Computed values

According to DFT (PBEsol), a La dopant on a Ba site in GaSrBa2 [P4/mmm, #123] (1 of 16 replaced) has a substitution energy of 0.14 eV.

According to r2SCAN+D4, Al3BNP3 [Cm, #8] has a hole mass (harmonic mean over directions) of 0.363 m_e.

According to MACE-MPA-0 (machine-learned potential), Mo4TaCN4 [P3m1, #156] has a bulk modulus of 400 GPa.

According to DFT (r2SCAN), the (100) surface of ScNi2Ge2 [I4/mmm] (3.9 Å film) has a mean distance to the nearest neighbour of 2.329 Å, a distance between the film's outermost nuclei of 2.667 Å and a shortest distance between two atoms of 2.269 Å.

According to HSE12s, a (11-20) film of Pd2AsTe (about 8 Å thick, with S for the outermost Te) has a calculated band gap of 0.00 eV.

According to MVS, Al4Cr3 [I4/mmm, #139] has a net magnetic moment of 0.30 μB per atom.

According to LC-ωPBE, a Si dopant on an As site in Sr2Cs2PAs [P4mm, #99] (25% Si doping) has a calculated widest gap near the Fermi level of 5.568 eV, a calculated gap between filled and empty levels of 5.568 eV and a net spin moment of the cell of 1 μB.

According to r2SCAN+rVV10, Ni5Mg(010) surface [Cmmm, #65] (10.7 Å thick film) has a work function of 4.74 eV.

According to AM05, neutral H in an interstitial position in NbZrN2 [P6_3mc, #186] (32 atoms/cell) has a density of states within about 0.4 eV of the Fermi level of 0.348 states/eV per atom.

At the r2SCAN-L level, Y4AsTe3 [Cmmm] shows a density of states within about 0.4 eV of the Fermi level of 0.463 states/eV per atom.

According to DFT (r2SCAN), Ni3Pd2Co2 [R3m, #160] has a net magnetic moment of 0.97 μB per atom.

According to DFT (PBEsol), Pt7MnSi2(100) surface [I4/mmm, #139] (3.9 Å thick film) (remark: not the ground state) has a net magnetic moment of 0.47 μB per atom.

At the DFT (r2SCAN) level, a Br dopant on a C site (site 1 of 2) in epsilon-tungsten semicarbide (1 of 9 replaced) shows a density of states within about 0.4 eV of the Fermi level of 0.507 states/eV per atom.

At the BEEF-vdW level, Y2MnSe4 [I41/amd] shows a largest spin moment on one atom of 4.326 μB.

At the optB88-vdW level, a neutral Nb antisite on the Au site in Au2Nb5 [I4/mmm, #139] (35 atoms/cell) shows a density of states within about 0.4 eV of the Fermi level of 0.936 states/eV per atom.

At the hybrid DFT (HSE06) level, a neutral Te antisite on the Pt site in Pt3SeTe5 [P31m, #157] (27 atoms/cell) shows a density of states within about 0.4 eV of the Fermi level of 0.281 states/eV per atom.

At the HISS+SOC level, Tl4HgS2(100) surface [P-1, #2] (15.5 Å thick film) shows a calculated smallest direct gap of 1.736 eV.

At the DFT (r2SCAN) level, a Cd dopant on an In site (site 1 of 7) in In7As2Sb5 [P1, #1] (1 of 14 replaced) shows a substitution energy of 0.67 eV.

At the hybrid DFT (HSE06) level, K2BF6(010) surface [Cm, #8] (5.2 Å thick film) (remark: doubtful: it includes the strain energy of another functional's geometry) shows a surface energy of 0.06 J/m².

According to DFT (r2SCAN), a neutral Ti-on-Au antisite in Ti6PtAu [Pm-3] (32-atom cell, from the pure elements) has a formation energy of 2.33 eV.

At the HISS level, NiTaSi(10-10) surface [P-62m, #189] (15.9 Å thick film) shows a density of states within about 0.2 eV of the Fermi level of 0.378 states/eV per atom.

At the r2SCAN+rVV10 level, HfWTe2S2 [Cm, #8] shows a volume of 23.5 Å³ per atom.

At the HSE03 level, CuCs5Sb2 [R-3m, #166] shows a calculated smallest direct gap of 1.663 eV.

At the DD-r2SCANH level, an As dopant on a Zn site in zinc metasilicate [Ibam, #72] (1 of 8 replaced) (remark: doubtful) shows a calculated widest gap near the Fermi level of 4.484 eV.